Calculated properties

1. Sc6Bi3Te2S [C2/m]: DFT-LDA (remark: doubtful: it includes the strain energy of another functional's geometry) ΔE_f -1.15 eV/atom
2. CaLa2ThN4 [#139], (100) slab, 12.8 Å thick film: HSEsol calculated lowest direct band-gap energy E_dir 1.629 eV
3. RhZnSn [#216], (110) slab, 8.6 Å thick film: GGA-PBEsol near-Fermi-level density of states (DOS, window half-width ≈ 0.2 eV) 0.511 states/eV per atom
4. CoNi4Cu5 [#12], (110) slab, 10.1 Å thick film: GGA-PBEsol work function 4.80 eV
5. Ti2Co3Al [#123], neutral aluminum vacancy, 24-atom cell, μ_i = μ_i(pure element): PET-OMat-S (machine-learned potential) ΔE_f 2.84 eV
6. TiTaNb [I4mm], (100) surface, 8.2 Å film: r²SCAN near-Fermi-level density of states (DOS, window half-width ≈ 0.2 eV) 1.151 states/eV per atom
7. MnCoO4 [#74], (110) slab, 4.0 Å thick film: r²SCAN (remark: doubtful) maximum atom-resolved spin moment 2.425 μ_B
8. Ti2NiPd [#65]: HSE12 cell volume per atom 14.2 Å^3/atom
9. Ti7VSi8 [#47], manganese incorporated on the titanium sublattice (site 5 of 5), substitution level 1/14: GGA-PBEsol energy of substitution 0.90 eV
10. VMoMnFeAl [#160]: HISS near-Fermi-level density of states (DOS, window half-width ≈ 0.4 eV) 0.363 states/eV per atom
11. Pt2AuAg3 [#164], (0001) slab, 21.2 Å thick film: r2SCAN+D3(BJ) calculated band gap 0.00 eV
12. ScIn2N3 [P-3m1], (10-10) surface, 5.6 Å film: SCAN+rVV10 work function 5.30 eV
13. BaFeCoP2 [#119], neutral iron vacancy, 25-atom cell, μ_i = μ_i(pure element): GGA-PBEsol ΔE_f 1.83 eV
14. NbAgIn2 [P4/mmm], Mg substituting for Ag, 1 in 8: N12 (remark: doubtful: it includes the strain energy of another functional's geometry) energy of substitution 0.11 eV
15. Ni2AuIn4 [R-3m], (10-11) surface, 3.6 Å film: r²SCAN (remark: doubtful) near-Fermi-level density of states (DOS, window half-width ≈ 0.2 eV) 0.454 states/eV per atom
16. Pd2NiTe2 [#72], (010) slab, 11.3 Å thick film: PBEsol+DMFT largest long-lived d-shell local moment in the paramagnetic state 0.084 μ_B, instantaneous d-shell moment (maximum over sites) 0.992 μ_B, quasiparticle mass enhancement 1.203